Calculated properties

We ran DFT-PBEsol on bismuth vanadium tetraoxide in No. 125 and found that its bulk modulus B_0 is 134 GPa. As measured, BiVO4 (C2/c) has a bulk modulus of 150 GPa.
When Ga3Al3P2As4 in No. 156 is calculated with GFN1-xTB (tight binding), the bulk modulus B_0 is 61 GPa.
When TaNb2CN2 in No. 156 is calculated with PET-OMat-S (machine-learned potential), the bulk modulus B_0 is 304 GPa.
When zinc-blende CdS in F-43m is calculated with PBE+D3, the bulk modulus B_0 is 60 GPa. Experimentally, CdS (wurtzite, P63mc) has a bulk modulus of 62.6 GPa.
We ran PET-OMAD-S (machine-learned potential) on TiMoN2 in P-6m2 and found that its bulk modulus B_0 is 296 GPa.
We ran GFN1-xTB (tight binding) on ordered InP0.8As0.2 in No. 160 and found that its bulk modulus B_0 is 65 GPa.
When Li3Ag in No. 225 is calculated with DFT-PBE, the bulk modulus B_0 is 32 GPa.
When PtNi3GeSi3 in No. 6 is calculated with PET-OMat-S (machine-learned potential), the bulk modulus B_0 is 157 GPa.
When elemental barium in No. 229 is calculated with DFT-PBEsol, the bulk modulus B_0 is 9 GPa. In experiments on it, the bulk modulus is 10.3 GPa (bcc).
We ran Stillinger-Weber (force field) on ordered Zn0.75Cd0.25Te0.5Se0.5 in No. 35 and found that its bulk modulus B_0 is 64 GPa.
We ran PET-MAD-S 1.6 (machine-learned potential) on Mg6SeS5 in No. 157 and found that its bulk modulus B_0 is 56 GPa.
We ran DFT (r2SCAN) on Cd3HgSTe3 in R3m and found that its bulk modulus B_0 is 41 GPa.
We ran rigid-ion Morse (force field) on Sr2ZrTiO6 in P4/m and found that its bulk modulus B_0 is 162 GPa.
When ZrTiN in No. 31 is calculated with DFT (LDA), the bulk modulus B_0 is 211 GPa.
When ordered YTa0.5Nb0.5O4 in No. 5 is calculated with MACE-MPA-0 (machine-learned potential), the bulk modulus B_0 is 141 GPa.
When Ag3Cd3Sn2 in Pmm2 is calculated with PET-OMat-S (machine-learned potential), the bulk modulus B_0 is 51 GPa.
We ran MACE-MPA-0 (machine-learned potential) on SrInCdSb2 in P3m1 and found that its bulk modulus B_0 is 32 GPa.
When In2AlAs2Sb in P3m1 is calculated with PET-OMAD-S (machine-learned potential), the bulk modulus B_0 is 52 GPa.
When ordered Sr3.5Ca0.5InBi in No. 42 is calculated with PET-OMat-S (machine-learned potential), the bulk modulus B_0 is 22 GPa.
We ran DFT-PBEsol on Co3Au in Pm-3m and found that its bulk modulus B_0 is 209 GPa.
When ordered GaTe0.25Se0.75 in No. 8 is calculated with MACE-MPA-0+D3(BJ) (machine-learned potential), the bulk modulus B_0 is 34 GPa.
When ordered Hg0.5Zn0.5S0.5Se0.5 in No. 160 is calculated with DFT-PBEsol, the bulk modulus B_0 is 63 GPa.
When BaSrHfTiO6 in Pmm2 is calculated with MACE-MPA-0 (machine-learned potential), the bulk modulus B_0 is 137 GPa.
When NaCuZn2H6 in No. 225 is calculated with RPBE, the bulk modulus B_0 is 53 GPa.
We ran MACE-MPA-0 (machine-learned potential) on Mg6SeTe5 in No. 156 and found that its bulk modulus B_0 is 36 GPa.
When Sn3Si5Ge4 in No. 157 is calculated with GFN1-xTB (tight binding), the bulk modulus B_0 is 67 GPa.
We ran PET-OMat-S (machine-learned potential) on Al6PSb4As in No. 6 and found that its bulk modulus B_0 is 55 GPa.
When Co5PdNi4 in P3m1 is calculated with EAM (force field), the bulk modulus B_0 is 172 GPa.
We ran rVV10 on W2CrMoO12 in No. 8 and found that its bulk modulus B_0 is 59 GPa.
When Cd2HgCl6 in C2/m is calculated with PET-OMat-S+D3(BJ) (machine-learned potential), the bulk modulus B_0 is 21 GPa.
When CdHgZnTe3 in No. 1 is calculated with Stillinger-Weber (force field), the bulk modulus B_0 is 46 GPa.
When HfZrTiGeO8 in I-4 is calculated with DFT (r2SCAN), the bulk modulus B_0 is 226 GPa.